K2AuBi in Cmcm, gap: HSE06, wavelength: 589, thickness: 500 | r2SCAN+rVV10 with independent particles and HSE06's gap, at long wavelengths | static refractive index in the independent-particle approximation: 2.96 | independent-particle birefringence Δn in the long-wavelength limit: 0.817
niobium(IV) oxychloride in C2, gap: G0W0, wavelength: 589, thickness: 500 | r2SCAN+rVV10 with independent particles and G0W0's gap, at long wavelengths | static refractive index in the independent-particle approximation: 2.21 | independent-particle birefringence Δn in the long-wavelength limit: 0.437
Mo3Se2S4 in Amm2, gap: HSE06, wavelength: 589, thickness: 500 | r2SCAN with independent particles and HSE06's gap, at long wavelengths | static refractive index in the independent-particle approximation: 3.21 | independent-particle birefringence Δn in the long-wavelength limit: 0.856
LiSbTe2 in R-3m, gap: HSE06, wavelength: 589, thickness: 500 | r2SCAN+rVV10 with independent particles and HSE06's gap, at long wavelengths | static refractive index in the independent-particle approximation: 4.30 | independent-particle birefringence Δn in the long-wavelength limit: 0.345
SrHg(SCN)4 in I222, gap: HSE06, wavelength: 589, thickness: 500 | r2SCAN with independent particles and HSE06's gap, at long wavelengths | static refractive index in the independent-particle approximation: 1.93 | independent-particle birefringence Δn in the long-wavelength limit: 0.519
HfGeAs2Te6 in Cm, gap: G0W0, wavelength: 1064, thickness: 500 | r2SCAN+rVV10 with independent particles and G0W0's gap, at long wavelengths | static refractive index in the independent-particle approximation: 4.26 | independent-particle birefringence Δn in the long-wavelength limit: 0.616
HgHfF6 in I4/m, gap: own, wavelength: 589, thickness: 500 | r2SCAN with independent particles and r2SCAN's gap, at long wavelengths | static refractive index in the independent-particle approximation: 1.51 | independent-particle birefringence Δn in the long-wavelength limit: 0.000
Ca3AsCl3 in Pm-3m, gap: G0W0, wavelength: 589, thickness: 500 | r2SCAN with independent particles and G0W0's gap, at long wavelengths | static refractive index in the independent-particle approximation: 1.91 | independent-particle birefringence Δn in the long-wavelength limit: 0.000
BaSn4Ta4O15 in Cm, gap: G0W0, wavelength: 285, thickness: 500 | r2SCAN with independent particles and G0W0's gap, at long wavelengths | static refractive index in the independent-particle approximation: 2.15 | independent-particle birefringence Δn in the long-wavelength limit: 0.122
germanium disulphide in P42/nmc, gap: HSE06, wavelength: 589, thickness: 500 | r2SCAN with independent particles and HSE06's gap, at long wavelengths | static refractive index in the independent-particle approximation: 2.34 | independent-particle birefringence Δn in the long-wavelength limit: 0.001 [measured: GeS2 (amorphous): refractive index 2.2 (at 589 nm)]
Rb2ZrS3 in Cmcm, gap: HSE06, wavelength: 589, thickness: 500 | r2SCAN+rVV10 with independent particles and HSE06's gap, at long wavelengths | static refractive index in the independent-particle approximation: 2.10 | independent-particle birefringence Δn in the long-wavelength limit: 0.136
KB2PO6 in Cc, gap: HSE06, wavelength: 250, thickness: 500 | r2SCAN+rVV10 with independent particles and HSE06's gap, at long wavelengths | static refractive index in the independent-particle approximation: 1.50 | independent-particle birefringence Δn in the long-wavelength limit: 0.036